Simulation summary

According to r2SCAN+rVV10, a (0001)-oriented surface of hexagonal PaAu₂ (P6/mmm, hexagonal) has a work function of 4.2 eV.